Cu2Sc2STe3 (C2) by DFT-LDA => heat of formation -0.88 eV atom⁻¹
WTiPd<sub>4</sub> (P4/mmm, tetragonal) by DFT-LDA (remark: doubtful: it includes the strain energy of another functional's geometry) => heat of formation -0.32 eV atom⁻¹